RPBE run on Sc at the Σ7 (21-30)[0001] symmetric tilt grain boundary in hcp Ru, one solute atom per 0.61 nm² (remark: the same calculation in r2SCAN missed its lab check) finished: lowest segregation energy, referenced to a substitutional site in bulk Ru (negative values favour segregation) = -1.97 eV